DFT results

2H-cadmium diiodide
functional: r²SCAN+D4
conduction-band density of states effective mass: 2.06 m₀
minimum interband spacing to the next-higher band over near-edge electron states: 2.60 eV
m*e along the lightest axis: 0.44 m₀
electron effective mass in the heaviest direction: 1.29 m₀
energy of the next band above the CBM at the same k-point, relative to the CBM: 2.81 eV
valence-band DOS effective mass: 5.24 m₀

Zn₂P₂Se₆ (zinc phosphorus triselenide) in P3̄1m, No. 162
functional: rev-vdW-DF2
E_form: -0.28 eV/atom

layered perovskite K₂MgF₄
functional: HSE06
calculated E_gap: 8.95 eV

Mg₂PtCd in Fm3̄m, No. 225
functional: PBE
net spin moment: 0.00 Bohr magnetons per atom

Li₂ZnSi₃ in P3m1, No. 156
functional: r²SCAN
volume per atom: 15.4 Å3/atom

L10 AgAu
functional: r²SCAN
net spin moment: 0.00 Bohr magnetons per atom

Hg₂SnCl₆ in R3m, No. 160
functional: r²SCAN
E_form: -0.89 eV/atom

PbLaAgCl₆ in P3, No. 143
functional: r²SCAN, of the electrons alone
birefringence Δn: 0.014
optical refractive index: 2.093

Na₃SbS₃ (trisodium thioantimonite) in R3c, No. 161
functional: r²SCAN+rVV10
E_form: -1.04 eV/atom

BaIn₄P in Cmcm, No. 63
functional: r²SCAN
E_form: -0.38 eV/atom

Ge₂SeBr₂ in Cm, No. 8
functional: r²SCAN+rVV10
calculated E_gap: 1.34 eV

Na2TaWO6 in P4/mmm
functional: r²SCAN+rVV10, for the best-conducting or the mean polarisation
Epl of the lowest plasmon mode (best-conducting or average polarization): 1.81 eV

K₅V₃F₂₀ in P2₁/c, No. 14
functional: HSE06
calculated minimum direct band gap: 3.51 eV

YGeI in P-3m1
functional: r²SCAN+rVV10, for the best-conducting or the mean polarisation
Epl of the lowest plasmon mode (best-conducting or average polarization): 15.75 eV

Nd8Ti9O24S6 in C2/m
functional: r²SCAN, of the electrons alone, at long wavelengths
optical refractive index: 2.426
birefringence Δn: 0.069

MgCN2 in F222
functional: r²SCAN
calculated minimum direct band gap: 4.66 eV